DFT results

crystal, space group, case, functional, result
YSc3AlN5, "Imm2, no. 44", -, evGW0@PBEsol, calculated Eg 1.20 eV
TiMoNi4Si9, "Cm, no. 8", "Co_Ni defect (site 4 of 4), 1 in 12", r2SCAN+rVV10, mean density of states in a window of roughly ±0.4 eV centred on EF 0.352 states/eV per atom
BaInAs, "Pnma, no. 62", "(100) facet, 7.8 Å film", GGA-PBEsol, work function 3.44 eV
Fr2NbBr6, "Fm-3m, no. 225", "(110) facet, 11.4 Å film", r²SCAN, surface energy 0.11 J/m2